DFT results

Calculations on TlZr$_{12}$MgC$_6$Te$_4$ (space group P$\bar{6}$) with r2SCAN yield a shear modulus G of 87 GPa and a modulus of elasticity of 212 GPa.

Calculations on chromium(III) vanadate (CrVO$_4$) (space group Imma) with r2SCAN+U yield an oxygen evolution overpotential η of 0.69 V, a ΔG_O* − ΔG_OH* of 0.96 eV and a ΔG(*OH) of 0.97 eV.

With r2SCAN, we obtain for Sr4Ta2O9 (space group P21/c) a ΔE$_f$ of -3.28 eV per atom.

With r2SCAN, we obtain for a dilute solid solution of oxygen in Ti$_4$Sc$_5$N$_7$ (space group Cm) a N-site substitutional solution enthalpy of O of -6.84 eV, a solution energy of O on the N site at saturation of 0.17 eV and a volume change per O atom substituting for N of -1.5 Å^3.

With HSE06, we obtain for Pr$_3$SbSe$_3$ (space group R3c) (remark: 4f levels left out) a calculated smallest direct gap of 0.92 eV and a calculated E$_{gap}$ with SO coupling of 0.83 eV.

Calculations on the (1 3 0) facet of Ti$_3$SiO (space group Cmcm) with r2SCAN yield a specific surface energy of 1.58 J/m².

With r2SCAN, we obtain for Gd12Al17Si3O45N3 (space group P1) an average volume per atom of 11.1 Å3/atom.

Calculations on the (103) surface of GaB3As4 (space group I-42m) with r2SCAN+rVV10 yield a specific surface energy of 1.32 J/m².

Calculations on Cu2BeGeS4 (space group Pmn21) with HSE06 yield a ΔE$_f$ of -0.62 eV per atom.

Calculations on the (0 1 0) facet of Au$_7$Ir$_3$Zr$_5$ (space group Cmcm) with r2SCAN yield a specific surface energy of 1.74 J/m².

With r2SCAN, we obtain for a neutral nickel-site vacancy in NiScP (space group Pnma) a vacancy-induced change in total magnetic moment of 0.00 μ_B.

Calculations on AlAuO$_2$ (space group R$\bar{3}$m) with r2SCAN yield a ΔE$_f$ of -2.09 eV per atom.

Calculations on the (0001) facet of Ca$_2$InOHS$_3$ (space group R$\bar{3}$m) with r2SCAN+rVV10 yield an ionization potential (semilocal DFT) of 7.18 eV and a semilocal EA of 4.82 eV.

Calculations on Rb2Co3Ga13 (space group Pmma) with r2SCAN+rVV10 yield a ΔE$_f$ of -0.17 eV per atom.

With HSE06, we obtain for Ta$_8$Hf$_2$Sc$_5$CuO$_{32}$ (space group P2) a calculated energy band gap of 2.80 eV.

With DD-RSH-CAM with spin-orbit coupling, we obtain for Ac4O5S (space group P-3m1) a calculated DD-RSH-CAM minimum direct gap minus fundamental gap of 0.00 eV.

Calculations on Ta$_9$Hf$_7$N$_{24}$ (space group R$\bar{3}$) with r2SCAN yield a net magnetic moment μ of 0.00 μ_B/atom.

With r2SCAN+rVV10, we obtain for In$_3$Zn$_7$Mg$_2$Li$_3$Se$_2$S$_{13}$ (space group P1) a net magnetic moment μ of 0.00 μ_B/atom.

Calculations on MoO3 (space group P63/m) with r2SCAN yield a ΔE$_f$ of -2.02 eV per atom. In experiments on MoO3 (orthorhombic, Pnma), the formation enthalpy is -745 kJ/mol (298 K).

With the study of a defect (r2SCAN, against HSE06's band edges, with one trapped carrier's self-interaction removed), we obtain for magnesium replacing scandium in wolframite-type scandium orthotantalate a formation energy of the dopant with the Fermi level at midgap of -0.27 eV.

With HSE06, we obtain for Ba3Ir2O9 (space group P-3m1) a calculated smallest direct gap of 2.05 eV, a crystallographic density D$_x$ of 7.62 g/cm3 and an energy above the convex hull of competing phases of 27 meV per atom.

Calculations on Al$_2$Ca$_3$Ge$_3$O$_{12}$ (space group Ia$\bar{3}$d) with r2SCAN yield a ΔE$_f$ of -2.78 eV per atom.

With r2SCAN, we obtain for Gd$_{16}$Si$_8$O$_{37}$ (space group P1) an average volume per atom of 13.5 Å3/atom.

Calculations on Sn7O8 (space group P21/c) with r2SCAN yield a bulk modulus B$_0$ of 31 GPa.

Calculations on Zr$_8$NiAs$_4$Te$_8$ (space group R3m) with r2SCAN yield a shear modulus G of 21 GPa and a modulus of elasticity of 53 GPa.

Calculations on HfPb$_2$O$_4$ (space group P4$_2$/mbc) with the study of doping limits (r2SCAN, against HSE06's band edges) yield a p-type pinning energy relative to the VBM of 0.21 eV and an n-type doping limit below the conduction band minimum of 0.11 eV.

With r2SCAN, we obtain for TaGdCa$_2$O$_6$ (space group P2$_1$) a shear modulus G of 69 GPa and a modulus of elasticity of 179 GPa.

With r2SCAN, we obtain for Al$_3$Fe$_2$ (space group I4/mmm) a crystallographic density D$_x$ of 5.15 g/cm3, an energy above the convex hull of competing phases of 58 meV per atom, a crystal binding energy relative to isolated atoms of 4.22 eV per atom and a total density of states (TDOS) at E$_F$ of 0.54 per eV per atom.

Calculations on CdCu$_2$O$_4$ (space group I4$_1$/a) with r2SCAN+U+rVV10 yield a net magnetic moment μ of 0.00 μ_B/atom.

Calculations on Rh$_7$Mg$_4$Sb$_6$ (space group Im$\bar{3}$m) with r2SCAN+rVV10 yield a ΔE$_f$ of -0.58 eV per atom.

Calculations on Ir$_2$Mo (space group Cmcm) with r2SCAN yield a ΔE$_f$ of -0.36 eV per atom.

Calculations on Si$_3$P$_4$ (space group Pmn2$_1$) with LAK yield a crystallographic density D$_x$ of 2.48 g/cm3 and an energy above the convex hull of competing phases of 39 meV per atom.